Calculated properties

diamond cubic Si (#227), (Sn_{Si} + Zn_{Si}) complex, charge -1, spin 1/2, about C3v symmetry, nucleus: Si with 3 Si at 2.34 to 2.35 Å and 1 Sn at 2.53 Å, 2.53 Å from the atom with the most spin, mean of 3 alike by HSE06 (remark: the isotropic part lacks core polarization) → ²⁹Si principal hyperfine coupling constant (smallest in magnitude) 0.34 MHz, ²⁹Si principal hyperfine coupling constant (intermediate in magnitude) -0.76 MHz, ²⁹Si A-tensor eigenvalue of greatest magnitude -11.3 MHz